Crystal	Symmetry	Method	Remark	Energy of mixing from Pd4GeSi and Pd4ZrSi in the P-6 structure [meV/atom]
ZrPd$_{12}$Ge$_{2}$Si$_{3}$	#174	PBE	doubtful: the cell and its end members may not have kept one structure	-0.480
Zr$_{2}$Pd$_{12}$GeSi$_{3}$	#174	r2SCAN	doubtful: the cell and its end members may not have kept one structure	-4.403